Relaxed structures from a DFT study of Si on In's site at the P core of the perfect 60° dislocation in InP (F-43m)

They can include metastable forms and reference structures, such as a clean host or a free molecule. Learned potentials proposed many of the starting structures, and made any amorphous part.

The defect in the dipole's cell (In287P288Si, charge -1), relaxed in r2SCAN:
576
Lattice="19.6787 -20.5315 -0.9592 23.5939 20.5315 0.4259 0 0 16.707" pbc="T T T"
P 23.928 -3.854 -0.064
In 19.048 -2.975 -0.067
In 26.342 -2.997 -0.059
P 16.704 -3.878 0.042
P 21.71 -7.259 0.125
P 29.09 -7.199 0.135
In 24.12 -6.416 0.089
P 31.577 -3.568 0.091
P 11.303 -0.576 0.057
P 21.513 -17.537 0.211
In 23.962 -16.658 0.216
P 24.138 -14.097 0.223
In 26.597 -13.298 0.208
P 26.648 -10.704 0.182
In 21.778 -9.819 0.201
In 29.078 -9.812 0.213
In 16.904 -6.417 0.209
In 31.516 -6.222 0.194
In 16.804 -16.674 0.274
P 16.947 -14.119 0.342
In 19.343 -13.239 0.268
P 19.376 -10.683 0.265
In 14.618 -9.841 0.401
P 14.544 -7.309 0.411
In 12.009 -3.027 0.409
In 34.2 -2.885 0.415
P 12.238 -10.702 0.538
In 9.808 -6.575 0.632
P 42.181 -0.465 0.574
In 37.481 0.444 0.616
P 35.014 -0.406 0.693
P 7.402 -7.32 0.763
P 9.758 -4.075 0.773
P 38.001 2.968 0.774
In 5.356 -2.925 0.938
In 33.445 4.067 0.942
In 35.853 7.311 0.893
P 33.438 6.575 1.003
In 8.683 0.392 1.126
In 1.372 0.456 1.083
P 31.091 3.178 1.072
In 31.013 10.693 1.106
P 6.122 -0.465 1.151
P 9.239 2.905 1.184
In 28.659 7.354 1.177
P 28.618 9.879 1.208
In 11.817 3.628 1.287
P 11.781 6.262 1.259
P 26.31 6.425 1.303
In 14.197 7.215 1.322
P 14.21 9.827 1.258
P 21.486 9.813 1.342
In 16.646 10.677 1.324
In 23.881 10.694 1.307
P 16.728 13.26 1.327
P 23.949 13.251 1.346
In 26.34 14.152 1.298
In 26.448 3.879 1.357
P 19.119 6.387 1.384
In 21.521 7.251 1.37
In 19.173 14.099 1.365
P 19.415 16.661 1.434
P 26.549 16.702 1.396
In 21.872 17.551 1.432
P 14.899 -0.546 1.488
P 16.869 2.955 1.454
P 24.109 2.956 1.469
In 19.276 3.823 1.478
In 17.257 0.408 1.629
P 22.157 -0.468 1.721
P 29.317 -0.423 1.716
In 24.525 0.422 1.711
P 20.273 -3.852 2.041
In 22.659 -2.996 2
In 31.427 0.845 2.015
P 27.673 -3.808 2.064
In 15.479 -3.005 2.102
In 30.122 -2.904 2.117
P 25.376 -7.26 2.187
In 20.486 -6.403 2.206
In 27.798 -6.386 2.205
In 20.352 -16.665 2.307
P 20.525 -14.105 2.347
In 22.943 -13.236 2.313
P 22.991 -10.671 2.29
P 30.28 -10.725 2.318
In 25.42 -9.837 2.264
P 18.104 -7.273 2.298
P 32.733 -7.162 2.306
P 17.935 -17.568 2.351
In 15.802 -13.229 2.441
In 18.186 -9.821 2.357
P 15.802 -10.689 2.477
In 13.343 -6.451 2.498
In 35.204 -6.383 2.454
P 13.179 -3.924 2.479
P 35.405 -3.804 2.506
In 11.04 -9.887 2.636
In 37.919 -2.992 2.568
P 10.997 -7.374 2.701
P 38.587 -0.482 2.692
In 41.042 0.428 2.669
In 34.056 0.683 2.823
In 6.275 -6.444 2.875
In 8.751 -3.162 2.924
In 36.945 3.928 2.875
P 6.36 -3.912 3.006
P 34.553 3.17 3.01
P 37.008 6.458 2.967
In 32.255 7.381 3.107
P 2.478 -0.432 3.186
In 4.951 0.452 3.215
P 5.483 2.985 3.249
In 29.917 4.045 3.172
P 32.215 9.895 3.177
P 9.506 -0.726 3.292
In 7.993 3.786 3.274
P 8.112 6.369 3.277
P 29.868 6.556 3.25
In 10.574 7.189 3.335
In 13.009 10.748 3.333
In 27.44 10.724 3.309
P 13.146 2.851 3.403
P 27.644 3.013 3.45
P 15.456 6.372 3.428
In 25.112 7.28 3.396
P 17.863 9.812 3.419
P 25.065 9.83 3.389
In 20.281 10.669 3.431
P 27.474 13.261 3.374
In 22.777 14.117 3.442
In 13.566 0.279 3.474
In 15.564 3.788 3.508
In 22.901 3.836 3.547
P 22.736 6.392 3.461
In 17.879 7.237 3.462
P 20.363 13.235 3.452
P 23.015 16.673 3.518
In 25.433 17.591 3.495
P 20.522 2.962 3.585
P 18.53 -0.459 3.762
P 25.757 -0.475 3.832
In 20.91 0.418 3.775
In 28.077 0.499 3.767
P 23.925 -3.858 4.111
In 19.038 -2.976 4.106
In 26.338 -2.998 4.118
P 16.691 -3.876 4.211
P 21.709 -7.26 4.3
P 29.091 -7.192 4.314
In 24.12 -6.421 4.266
P 31.576 -3.566 4.269
P 21.518 -17.535 4.389
In 16.804 -16.68 4.448
In 23.976 -16.664 4.379
P 24.14 -14.097 4.401
In 26.589 -13.267 4.403
In 19.345 -13.243 4.441
P 19.377 -10.686 4.439
P 26.646 -10.681 4.367
In 21.778 -9.82 4.377
In 29.081 -9.804 4.393
In 16.898 -6.415 4.383
In 31.519 -6.221 4.37
P 11.409 -0.634 4.406
P 16.948 -14.123 4.516
In 14.613 -9.831 4.572
P 14.533 -7.297 4.575
In 12.055 -3.081 4.621
In 34.206 -2.892 4.586
P 12.233 -10.691 4.711
In 9.817 -6.606 4.821
P 42.159 -0.464 4.76
In 37.489 0.436 4.79
P 7.406 -7.331 4.943
P 35.018 -0.412 4.867
P 38 2.962 4.947
P 9.795 -4.117 4.977
In 5.348 -2.931 5.112
In 33.445 4.072 5.12
In 35.851 7.321 5.068
P 33.438 6.58 5.179
P 6.049 -0.452 5.326
In 1.337 0.464 5.277
P 31.09 3.186 5.251
In 31.012 10.685 5.284
In 8.572 0.399 5.361
P 9.219 2.902 5.372
P 11.778 6.258 5.437
In 28.658 7.35 5.352
P 14.211 9.827 5.436
P 28.616 9.875 5.384
In 11.8 3.618 5.466
In 26.449 3.876 5.534
P 26.31 6.422 5.481
In 14.194 7.214 5.501
In 21.52 7.25 5.547
P 21.485 9.812 5.519
In 16.646 10.677 5.503
In 23.88 10.693 5.484
P 23.947 13.25 5.523
P 16.727 13.26 5.506
In 19.172 14.099 5.544
In 26.338 14.151 5.475
P 16.861 2.957 5.626
P 24.11 2.954 5.647
P 19.117 6.388 5.561
P 19.411 16.662 5.614
P 26.541 16.699 5.574
In 21.865 17.55 5.615
P 14.911 -0.546 5.674
In 19.269 3.824 5.652
In 17.26 0.408 5.814
P 22.156 -0.47 5.898
P 29.32 -0.418 5.89
In 24.523 0.419 5.886
P 20.269 -3.852 6.213
P 27.671 -3.807 6.239
In 22.657 -2.998 6.173
In 31.427 0.854 6.197
In 15.494 -3.001 6.288
In 30.119 -2.9 6.299
P 25.375 -7.26 6.369
In 20.483 -6.403 6.381
In 27.797 -6.384 6.386
P 17.932 -17.569 6.528
In 20.349 -16.665 6.482
P 20.523 -14.106 6.524
In 22.942 -13.238 6.49
P 22.99 -10.673 6.467
P 30.278 -10.725 6.497
In 18.185 -9.822 6.53
In 25.419 -9.837 6.456
P 18.101 -7.274 6.47
P 32.73 -7.161 6.484
In 15.801 -13.227 6.612
P 15.799 -10.686 6.647
In 35.202 -6.382 6.631
In 13.353 -6.472 6.689
P 13.211 -3.951 6.692
P 35.396 -3.803 6.687
In 37.912 -2.992 6.747
In 11.041 -9.892 6.822
P 11.002 -7.381 6.899
P 38.582 -0.484 6.876
In 41.036 0.428 6.86
In 6.279 -6.442 7.049
In 34.059 0.681 6.994
In 36.947 3.927 7.048
In 8.771 -3.163 7.099
P 37.009 6.456 7.137
P 6.375 -3.908 7.175
P 34.556 3.168 7.184
In 32.256 7.378 7.285
P 2.456 -0.43 7.372
In 4.918 0.466 7.4
P 5.477 2.992 7.43
In 29.916 4.047 7.351
P 29.867 6.557 7.429
P 32.215 9.892 7.356
P 9.513 -0.723 7.494
In 7.988 3.793 7.455
P 8.108 6.374 7.462
In 10.573 7.189 7.511
In 13.007 10.748 7.509
In 27.442 10.724 7.486
P 27.478 13.263 7.55
In 13.551 0.269 7.648
P 13.143 2.844 7.576
P 27.645 3.01 7.628
P 15.455 6.368 7.605
P 22.735 6.393 7.638
In 17.877 7.234 7.641
In 25.112 7.281 7.572
P 17.862 9.81 7.597
P 25.065 9.831 7.565
In 20.281 10.667 7.609
P 20.362 13.233 7.63
In 22.776 14.115 7.619
In 15.561 3.783 7.685
In 22.899 3.837 7.722
P 23.012 16.672 7.698
In 25.428 17.59 7.672
P 20.52 2.963 7.757
P 18.534 -0.459 7.944
In 28.079 0.496 7.942
P 25.758 -0.475 8.009
In 20.911 0.42 7.953
P 23.925 -3.855 8.288
In 19.047 -2.976 8.285
In 26.339 -2.998 8.293
In 24.118 -6.416 8.442
P 16.703 -3.879 8.393
P 31.577 -3.569 8.445
In 23.954 -16.659 8.55
P 21.707 -7.259 8.476
P 29.089 -7.199 8.491
P 21.506 -17.536 8.569
In 16.804 -16.674 8.625
P 24.136 -14.098 8.581
In 26.594 -13.296 8.604
In 19.343 -13.24 8.616
P 19.374 -10.684 8.615
P 26.647 -10.703 8.554
In 21.776 -9.82 8.553
In 29.077 -9.812 8.576
In 16.904 -6.417 8.561
In 31.516 -6.222 8.551
P 11.405 -0.623 8.636
P 16.946 -14.119 8.691
In 14.619 -9.843 8.752
P 14.545 -7.312 8.763
In 12.064 -3.074 8.807
In 34.2 -2.885 8.771
P 12.24 -10.708 8.886
P 42.165 -0.466 8.947
In 9.815 -6.586 9.009
P 35.015 -0.407 9.046
In 37.482 0.443 8.969
P 7.409 -7.324 9.121
P 38.001 2.968 9.124
P 9.794 -4.089 9.178
In 35.854 7.306 9.243
In 5.35 -2.936 9.275
In 33.446 4.065 9.295
P 31.091 3.177 9.425
P 33.438 6.573 9.356
P 6.047 -0.454 9.494
In 1.349 0.46 9.478
In 28.659 7.353 9.53
In 31.015 10.689 9.461
In 8.557 0.395 9.551
P 9.215 2.891 9.55
In 11.8 3.614 9.638
P 11.774 6.253 9.613
P 14.207 9.823 9.613
P 28.619 9.879 9.562
In 26.448 3.879 9.71
P 19.117 6.385 9.738
P 26.311 6.425 9.657
In 14.19 7.209 9.677
In 21.519 7.25 9.724
P 21.485 9.812 9.696
In 16.642 10.674 9.68
In 23.881 10.693 9.66
P 16.724 13.258 9.682
P 23.949 13.25 9.699
In 19.169 14.097 9.721
In 26.34 14.151 9.65
P 26.543 16.701 9.748
P 16.863 2.951 9.801
P 24.109 2.957 9.822
In 19.27 3.821 9.828
P 19.408 16.659 9.791
In 21.862 17.55 9.794
P 14.907 -0.556 9.852
In 17.257 0.404 9.992
P 22.159 -0.467 10.075
P 29.316 -0.424 10.069
In 24.525 0.422 10.063
P 20.274 -3.852 10.393
P 27.672 -3.808 10.418
In 22.659 -2.995 10.352
In 31.427 0.843 10.367
P 25.373 -7.257 10.544
In 15.503 -3.005 10.469
In 30.12 -2.905 10.471
P 22.988 -10.671 10.644
In 25.416 -9.833 10.627
P 18.104 -7.275 10.65
In 20.486 -6.403 10.559
In 27.797 -6.386 10.56
P 17.93 -17.566 10.706
In 20.346 -16.659 10.662
P 20.518 -14.101 10.701
In 22.936 -13.236 10.668
P 30.276 -10.743 10.674
In 18.186 -9.822 10.708
P 32.729 -7.169 10.661
In 15.801 -13.231 10.792
P 15.802 -10.691 10.829
In 35.2 -6.387 10.809
In 13.359 -6.476 10.868
P 13.219 -3.953 10.874
P 35.401 -3.807 10.862
In 37.914 -2.993 10.926
In 11.046 -9.91 10.991
In 41.031 0.431 11.037
P 11.014 -7.402 11.06
P 38.579 -0.482 11.052
In 6.282 -6.442 11.227
In 34.055 0.682 11.174
In 36.946 3.925 11.227
P 6.373 -3.901 11.345
In 8.759 -3.137 11.298
P 37.008 6.454 11.319
P 34.554 3.168 11.363
In 29.917 4.043 11.526
In 32.255 7.375 11.46
P 32.216 9.888 11.532
P 2.503 -0.432 11.568
In 4.975 0.466 11.591
P 5.448 2.994 11.604
In 7.968 3.705 11.65
P 29.867 6.553 11.603
P 13.144 2.844 11.746
P 8.114 6.305 11.659
In 10.568 7.164 11.697
In 25.113 7.281 11.749
P 25.067 9.832 11.742
In 13.003 10.739 11.689
In 27.443 10.727 11.662
P 27.48 13.266 11.726
P 9.485 -0.64 11.804
In 13.554 0.283 11.818
P 27.644 3.012 11.803
P 15.452 6.364 11.782
P 22.736 6.393 11.814
In 17.874 7.233 11.817
P 17.86 9.809 11.774
In 20.279 10.668 11.785
P 20.362 13.234 11.806
In 22.777 14.117 11.796
P 20.521 2.963 11.935
In 15.566 3.782 11.859
In 22.9 3.838 11.899
P 23.017 16.675 11.874
In 25.436 17.591 11.851
P 18.539 -0.461 12.119
In 20.916 0.42 12.13
In 28.077 0.499 12.12
P 25.757 -0.474 12.186
P 23.925 -3.854 12.464
In 19.051 -2.977 12.464
In 26.339 -2.997 12.471
In 24.118 -6.415 12.62
P 16.708 -3.881 12.575
P 31.574 -3.569 12.622
P 21.505 -17.53 12.747
In 23.954 -16.657 12.741
P 26.645 -10.695 12.721
In 21.776 -9.819 12.731
In 29.079 -9.813 12.747
P 21.708 -7.259 12.654
P 29.089 -7.199 12.667
In 16.907 -6.419 12.741
In 31.517 -6.225 12.723
In 16.802 -16.676 12.804
P 24.133 -14.095 12.757
In 26.589 -13.285 12.759
In 19.34 -13.24 12.796
P 19.374 -10.684 12.793
P 11.42 -0.615 12.845
P 16.945 -14.121 12.871
In 14.619 -9.843 12.931
P 14.547 -7.311 12.944
In 34.202 -2.893 12.941
In 12.062 -3.082 12.982
P 12.238 -10.703 13.068
P 42.168 -0.461 13.119
In 37.48 0.438 13.147
In 9.822 -6.631 13.163
P 35.01 -0.412 13.222
P 7.406 -7.331 13.296
P 9.809 -4.139 13.314
P 37.998 2.963 13.303
In 5.379 -2.907 13.445
In 35.854 7.311 13.423
In 33.445 4.069 13.473
P 33.438 6.576 13.534
In 1.348 0.464 13.646
P 31.09 3.184 13.605
In 31.012 10.682 13.636
P 6.284 -0.387 13.67
Si 8.568 0.301 13.666
P 9.14 2.587 13.715
In 28.659 7.349 13.705
P 28.616 9.875 13.737
In 11.779 3.537 13.825
P 11.761 6.204 13.79
P 26.31 6.422 13.834
P 14.204 9.811 13.789
In 23.881 10.695 13.836
In 26.342 14.159 13.825
In 26.449 3.877 13.888
P 19.117 6.387 13.913
In 14.176 7.191 13.855
In 21.52 7.251 13.9
P 21.485 9.813 13.872
In 16.638 10.671 13.857
P 16.726 13.257 13.859
P 23.951 13.253 13.874
In 19.17 14.099 13.898
P 26.562 16.71 13.92
P 14.91 -0.552 14.021
P 16.864 2.953 13.978
P 24.109 2.956 14
In 19.271 3.822 14.004
P 19.414 16.662 13.969
In 21.869 17.552 13.972
P 29.319 -0.419 14.244
In 17.261 0.404 14.163
In 24.526 0.421 14.241
P 22.159 -0.468 14.253
In 22.662 -2.996 14.53
P 20.276 -3.852 14.572
P 27.671 -3.807 14.593
In 15.499 -3.002 14.643
In 31.424 0.854 14.555
P 25.374 -7.257 14.719
In 20.488 -6.403 14.737
In 27.797 -6.385 14.737
In 30.119 -2.901 14.652
In 20.345 -16.658 14.842
In 22.937 -13.235 14.846
P 22.989 -10.671 14.82
P 30.276 -10.741 14.846
In 25.417 -9.833 14.801
P 18.107 -7.275 14.829
P 32.728 -7.166 14.836
P 17.929 -17.566 14.883
P 20.518 -14.1 14.879
In 18.187 -9.822 14.887
In 15.802 -13.23 14.971
P 15.803 -10.69 15.008
In 13.355 -6.472 15.044
In 35.2 -6.384 14.983
P 35.396 -3.805 15.039
P 13.214 -3.948 15.051
In 37.912 -2.993 15.1
In 11.044 -9.898 15.174
P 11.006 -7.387 15.246
P 38.578 -0.482 15.228
In 41.03 0.431 15.211
In 6.266 -6.449 15.398
In 8.727 -3.188 15.388
In 34.056 0.682 15.351
In 36.947 3.927 15.405
P 6.338 -3.911 15.522
P 34.555 3.168 15.539
P 37.009 6.455 15.497
P 9.394 -0.692 15.593
In 32.256 7.378 15.638
P 2.543 -0.432 15.699
In 29.916 4.047 15.705
P 32.215 9.892 15.71
In 5.032 0.461 15.762
P 5.461 2.997 15.788
In 7.978 3.704 15.784
P 8.118 6.306 15.788
P 29.867 6.557 15.782
In 27.439 10.721 15.838
P 13.162 2.845 15.941
In 10.571 7.167 15.855
In 25.111 7.28 15.926
P 17.864 9.812 15.949
P 25.063 9.83 15.918
In 13.004 10.741 15.859
P 27.468 13.258 15.901
In 13.576 0.285 16.001
P 27.645 3.01 15.982
In 15.578 3.788 16.041
P 15.458 6.368 15.958
P 22.735 6.393 15.991
In 17.879 7.236 15.993
In 20.283 10.67 15.961
P 20.367 13.236 15.981
In 22.782 14.119 15.971
P 23.03 16.676 16.046
In 25.452 17.594 16.021
P 20.519 2.964 16.112
In 22.899 3.837 16.076
P 18.536 -0.459 16.293
In 20.913 0.421 16.306
In 28.079 0.496 16.297
P 25.759 -0.475 16.363
